First-principles data

With DFT-PBEsol, we obtain for the (100) surface of WRh4Pt4 (space group I4/mmm, #139) (t_film = 8.2 Å) a vacuum work function of 5.26 eV.
Calculations on the (010) surface of Y3Sc2InN6 (space group Cmmm, #65) (t_film = 21.3 Å) with DFT (LDA) yield a computed band gap of 0.23 eV.
Calculations on orthorhombic FeSi2 with DFT-PBEsol yield a formation energy per atom of -0.56 eV per atom. Experimentally, it has a formation enthalpy of -81.9 kJ/mol, or -0.283 eV/atom.
Calculations on Y6Ag4AlGa (space group I4/mmm, #139) with DFT-PBEsol yield a longitudinal wave velocity of the polycrystalline aggregate of 4.289 km/s, a speed of sound (shear waves, polycrystal) of 2.285 km/s and a θ_D from the mean sound velocity of 268.1 K.
With DFT-PBEsol, we obtain for AlIn2N2P (space group Imm2) a bulk modulus K of 117 GPa.
Calculations on the (010) surface of Mg2ZrO4 (space group C2/m, #12) (t_film = 5.0 Å) with optB86b-vdW yield an IP of 3.97 eV.
Calculations on S substituting for O (site 1 of 4) in Zn2Si3O8 (space group C2/m) (1 in 24) with DFT (r2SCAN) yield a unit cell dimension a of 11.54 Å, a length of lattice vector b of 2.781 Å, a c lattice constant of 9.622 Å, a mean distance between the dopant and its 3 nearest neighbours of 2.194 Å and a lattice volume change on a per-atom basis of 2.670 %.
Calculations on ScBiSe3 (space group R3m, #160) with rVV10 yield a computed width of the largest electronic gap close to E_F of 1.001 eV and a computed HOMO-LUMO gap of 1.001 eV.
With B3LYP, we obtain for the neutral Hg self-interstitial in Cd5Hg3S4Se4 (space group R3m, #160) (simulation box of 48 atoms) a computed width of the largest electronic gap close to E_F of 0.946 eV and a computed HOMO-LUMO gap of 0.946 eV.
With r2SCAN+D3(BJ), we obtain for a two-dimensional structure of VSnPtSe6 (space group Cm, #8) (1 layer thick) a largest single-site spin moment (m_max) of 1.339 μ_B.
Calculations on Ba at the Rb position in RbCuO (space group I4/mmm, #139) (1 of 12 replaced) with hybrid DFT (HSE06) (remark: doubtful) yield a total spin moment m_s of the cell of 0.250 μ_B and a largest single-site spin moment (m_max) of 0.006 μ_B.
With DFT (r2SCAN), we obtain for the (11-20) surface of AuSn2Bi (space group R3m) (4.3 Å film) (remark: doubtful) an average DOS within approximately ±0.2 eV of the Fermi level of 0.554 states/eV per atom.
With MS1, we obtain for ordered LaSe0.5S1.5 (space group Pc, #7) (remark: doubtful) a reciprocal of the direction-averaged inverse hole effective mass of 0.370 m_0.
With r2SCAN+SOC, we obtain for LaPtGe3 (space group P2/m) (remark: doubtful) an average DOS within approximately ±0.2 eV of the Fermi level of 0.314 states/eV per atom.
Calculations on Sb substituting for S (site 1 of 2) in GaAlS3 (space group R32) (1 in 24) with revTPSS yield a total spin moment m_s of the cell of 1.001 μ_B and a largest single-site spin moment (m_max) of 0.220 μ_B.
With optPBE-vdW, we obtain for Ta2Ni3 (space group P4/nmm, #129) an average DOS within approximately ±0.2 eV of the Fermi level of 0.505 states/eV per atom.
Calculations on the (001) surface of Ti4Pd4Zn (space group I4/mmm, #139) (t_film = 5.7 Å) with DFT-PBEsol yield a γ_surf of 2.03 J/m².
Calculations on Mg3ZnN (space group Pm-3m) with DFT (LDA) yield an average volume per atom of 14.7 Å^3/atom.
Calculations on Co at the Si position (site 4 of 5) in SiC (space group P3m1, #156) (1 of 20 replaced) with MACE-MPA-0 (machine-learned potential) yield a ΔE_sub of 3.04 eV.
With TPSSh, we obtain for Ni at the Sn position in α-SnS (1 of 16 replaced) (remark: doubtful) a computed width of the largest electronic gap close to E_F of 0.801 eV. When undoped SnS (orthorhombic, Pnma) is measured, the band gap is 1.08 eV (single crystal, 300 K, indirect, optical absorption).
Calculations on Hf3Zr3AuSb2 (space group P-62m) with DFT (r2SCAN) yield a formation energy per atom of -0.64 eV per atom.
With DFT-PBEsol, we obtain for neutral Pt on the Ti site (15-fold site) in Ti5Pt3 (space group P63/mcm, #193) (32-atom simulation cell, Ti-rich chemical potentials) an E_f of 2.05 eV.
Calculations on the (010) surface of La3Rh2In3 (space group C2/m, #12) (t_film = 4.8 Å) with DFT-PBEsol yield a vacuum work function of 3.27 eV.
With r2SCAN+SOC, we obtain for ordered InAs0.75Sb0.25 (space group Pmm2, #25) a computed HOMO-LUMO gap of 0.045 eV.
Calculations on a neutral Mg vacancy (site 3 of 3) in Mg5In4Ga (space group P4/mmm) (40-atom cell, from the pure elements) with r2SCAN+D3(BJ)-ATM (remark: doubtful: it includes the strain energy of another functional's geometry) yield an E_f of 0.70 eV.
With SCAN, we obtain for a sheet of Ca2MnBr6 (space group C2/m) (2 layers) a computed band gap of 3.06 eV.
Calculations on YRuIn5 (space group P4/mmm, #123) with PBEsol+DMFT yield a max. long-lived d moment (PM state) of 0.090 μ_B and a largest instantaneous d-shell magnetic moment of 1.446 μ_B.
Calculations on Mn substituting for Mg (6-fold site) in Mg2SiO4 (space group Cmc21) (1 in 12) with DFT (r2SCAN) yield a computed width of the largest electronic gap close to E_F of 3.093 eV and a computed HOMO-LUMO gap of 3.093 eV. In experiments on undoped Mg2SiO4 (forsterite, olivine, Pnma), the band gap is 8.8 eV (approximate).
Calculations on ordered CdSe0.5S0.5 (space group Pmc21, #26) with DFT-PBEsol yield an average volume per atom of 26.5 Å^3/atom.
Calculations on Ge2STe (space group R3m) with DFT-PBEsol yield a unit cell dimension a of 3.969 Å, a c lattice constant of 19.73 Å, a calculated density of 5.641 g/cc, a mean nearest-neighbor separation of 2.701 Å and a shortest interatomic contact of 2.596 Å.
Calculations on the (11-20) surface of TiNiAl2 (space group P3m1, #156) (t_film = 5.6 Å) with vdW-DF-cx yield a vacuum work function of 3.85 eV.
With DFT (r2SCAN), we obtain for a neutral Au vacancy (site 4 of 5) in Au5GaSn4 (space group P1) (30-atom cell) an average DOS within approximately ±0.4 eV of the Fermi level of 0.384 states/eV per atom.